Computed values

compound & symmetry & method & magnetic moment per atom [Bohr magnetons per atom] \\
\hline
CrFe5C2 & P21/m & PBE & 0.90 \\
double perovskite Ca2FeTaO6 & - & r2SCAN+U & 0.00 \\
CsHgSb & P-6m2 & r2SCAN+rVV10 & 0.00 \\
triclinic Cs3SbS2F4 & P-1, no. 2 & r2SCAN+rVV10 & 0.00 \\